Computed values

PuTe2Tl (#166) by r²SCAN+rVV10 -> formation enthalpy -1.04 eV atom⁻¹
C14H18N3OP (#36) by r²SCAN+rVV10 -> energy separation between the two highest valence bands 0.00 eV
FeMn3Mo2 (#194) by r2SCAN -> reflectance (λ = 450 nm) 61 %, reflectance (λ = 550 nm) 63 %, reflectance (λ = 633 nm) 62 %, reflectance (λ = 650 nm) 62 %
Rb2NpPu2Se6 (C2/m) by HSE06 -> calculated Eg 1.76 eV
IrO6PtSr2 (#12) by r2SCAN -> me* 7.40 mₑ
Ag6CaMg (#25) by r2SCAN -> reflectance (λ = 450 nm) 74 %, reflectance (λ = 550 nm) 84 %, reflectance (λ = 633 nm) 86 %, reflectance (λ = 650 nm) 87 %
Ni4Rh2Zn (#12) by r2SCAN -> Ni 3d projected DOS at the Fermi level (states/eV per Ni atom) 0.84, Rh 4d projected DOS at the Fermi level (states/eV per Rh atom) 0.81, Zn 3d projected DOS at the Fermi level (states/eV per Zn atom) 0.021
CuPdSn2 (#11) by r2SCAN -> interband part of Im ε(ω) at a photon energy of 0.5 eV 75, interband part of Im ε(ω) at a photon energy of 0.75 eV 85, interband part of Im ε(ω) at a photon energy of 1 eV 66, interband part of Im ε(ω) at a photon energy of 1.25 eV 42, interband part of Im ε(ω) at a photon energy of 1.5 eV 27, interband part of Im ε(ω) at a photon energy of 2 eV 19
Ba2BiFeO5 (Cmc21) by r²SCAN+U -> n(Fe 3d) per atom summed over filled states 5.8, iron 3d band centre (filled states only, valence band top at zero) -5.31 eV, n(O 2p) per atom summed over filled states 5.2, oxygen 2p band centre (filled states only, valence band top at zero) -2.14 eV
Cl6FeKY (#5) by r²SCAN+U+rVV10 -> density-of-states mass of conduction electrons 3.8 mₑ, effective density of states for electrons at room temperature 1.8e+20 cm⁻³, CB1–CB2 separation within the CBM spin channel 0.17 eV, ΔE from CBM to opposite-spin CBM 1.02 eV, hole effective mass 23 mₑ, m*_DOS,h 7.4 mₑ
Hf3NbZn4 (#123) by r2SCAN -> n(Hf 5d) per atom summed over filled states 3.6, EF-referenced center of mass of the occupied Hf 5d partial DOS -2.06 eV, n(Nb 4d) per atom summed over filled states 4.8, EF-referenced center of mass of the occupied Nb 4d partial DOS -1.99 eV, n(Zn 3d) per atom summed over filled states 9.9, EF-referenced center of mass of the occupied Zn 3d partial DOS -7.47 eV
Cu3Ga8V2 (#220) by r2SCAN -> mean atomic volume 15.4 Å3/atom